bare Mo(110) vs. a-TiO2 (4.1 OH/nm²), initial uptake of MoCl5 after the inhibitor butanal (100 Pa; a full layer wherever it stays), partial pressure of the precursor: 10 Pa by transition-state theory on r2SCAN+rVV10 (no better than guessing on published processes) (remark: this method missed its lab check on sticking probabilities; first steps on ideal surfaces, not a film's selectivity; one patch of a glass that a learned potential made; this approach missed its lab check on selectivity; uptake on Mo(110) is rough; uptake on TiO2 is rough) => log10 of the uptake rate on Mo(110) over that on TiO2 (250 °C) -0.6